First-principles data

hybrid DFT (HSE06) predicts that the (0001) surface of HfPd3 (R-3m) (18.3 Å film) (remark: doubtful) has an electron work function of 4.80 eV.